compound; symmetry; system; functional; remark; result
In2CO; R-3m; -; vdW-DF2; -; density of states within about 0.2 eV of the Fermi level 0.147 states/eV per atom
MoSn2S3Se3; R3; -; TASK; -; density of states within about 0.2 eV of the Fermi level 0.263 states/eV per atom
Sc2InSe; R-3m; uniaxial strain ∥ [11-20]: +3%; OFR2; -; "density of states within about 0.2 eV of the Fermi level 0.554 states/eV per atom; mean Fermi velocity 3.829 10⁵ m/s"
Hf5Pd; Cmmm; +1% [100] uniaxial strain, lateral dimensions fixed; PBEsol; -; "density of states within about 0.2 eV of the Fermi level 1.205 states/eV per atom; energy relative to the unstrained cell 1.117 meV/atom; uniaxial stress, positive in tension 1.883 GPa"
indium(II) telluride; Pm-3m; at 1.5 GPa; r2SCAN; -; "density of states within about 0.2 eV of the Fermi level 0.575 states/eV per atom; mean Fermi velocity 7.527 10⁵ m/s"
NiRhAl2; Imm2; -; LDA; -; "density of states within about 0.2 eV of the Fermi level 0.548 states/eV per atom; mean Fermi velocity 4.382 10⁵ m/s"
trigonal barium silicide; P-3m1; uniaxial strain ∥ [11-20]: +0.8%; vdW-DF-C09; -; "density of states within about 0.2 eV of the Fermi level 0.335 states/eV per atom; mean Fermi velocity 5.841 10⁵ m/s; energy relative to the unstrained cell 0.469 meV/atom; uniaxial stress, positive in tension 0.653 GPa"
BaRh3Sn2; P6/mmm; under biaxial strain of -1% in the (11-20) plane; HSE06; -; "density of states within about 0.2 eV of the Fermi level 0.239 states/eV per atom; mean in-plane stress, positive in tension -2.583 GPa"
TiCr2S6; C2/m; +1.5% uniaxial strain along [010], other dimensions held; rVV10; -; "density of states within about 0.2 eV of the Fermi level 0.480 states/eV per atom; spin polarisation near the Fermi level 65.92 %; largest spin moment on one atom 2.286 μB; energy relative to the unstrained cell 1.549 meV/atom; uniaxial stress, positive in tension 1.852 GPa"
NdCuIn3; I4mm; -; HSE06; -; "density of states within about 0.2 eV of the Fermi level 0.229 states/eV per atom; spin polarisation near the Fermi level 0.41 %; largest spin moment on one atom 3.093 μB"
ordered Hg0.8Cd0.2S0.6Se0.4; R3m; in the Pb4CdS3Se2 lattice; PBEsol; -; density of states within about 0.2 eV of the Fermi level 0.046 states/eV per atom
PtNiCu2Al6; P3m1; -; AM05; -; density of states within about 0.2 eV of the Fermi level 0.196 states/eV per atom
ordered HgAlSe0.5Te1.5; C2; -; PBEsol; -; density of states within about 0.2 eV of the Fermi level 0.313 states/eV per atom
AuZn5; P4/mmm; -; r2SCAN; -; "density of states within about 0.2 eV of the Fermi level 0.272 states/eV per atom; energy relative to the Cmmm structure 48.35 meV/atom"
FeCo2PtN; P4/mmm; under biaxial strain of -2% in the (001) plane; r2SCAN-L; -; "density of states within about 0.2 eV of the Fermi level 0.598 states/eV per atom; spin polarisation near the Fermi level -54.93 %; largest spin moment on one atom 2.749 μB"
AuIn3Bi3; I4mm; -; HSE06; doubtful; density of states within about 0.2 eV of the Fermi level 0.445 states/eV per atom